Computed values

Q: What does G0W0@ωB97X-D3(BJ)//ωB97X-D3(BJ) give for gaseous MoCl4(thf)2 (name: tetrachlorobis(tetrahydrofuran)molybdenum) (remark: not checked against measurements)?
A: The BE of occupied level 37 (levels counted from the highest, degeneracies grouped) is 24.6 eV, the BE of occupied level 38 (levels counted from the highest, degeneracies grouped) is 24.7 eV, the BE of occupied level 39 (levels counted from the highest, degeneracies grouped) is 25.9 eV and the BE of occupied level 40 (levels counted from the highest, degeneracies grouped) is 33.1 eV.